First-principles data

Calculations on V_O defect in the interface region of a-La2O3 on a-HfO2 (z = 0.5 Å into a-La2O3 (z = 0 at interface 1), bonding neighbors: 1 Hf, 3 La) with hybrid DFT (HSE06) (remark: one site in one model; shallow levels aren't counted; a lower structure may be missing) yield a stable charge with the Fermi level at the VBM of amorphous La2O3 of 2 e and a stable charge with the Fermi level at the CBM of amorphous La2O3 of -2 e.
With TASK, we obtain for an O vacancy with added NH near the interface of amorphous La2O3 on amorphous SiO2 (0.5 Å into the amorphous La2O3 from interface 1) (remark: one site in one model; shallow levels aren't counted; the passivant doesn't stay bonded at the defect; includes a wider rearrangement of the stack; its depth differs with its charge) a stable charge with the Fermi level at the VBM of amorphous La2O3 of 5 e and a stable charge with the Fermi level at the CBM of amorphous La2O3 of -2 e.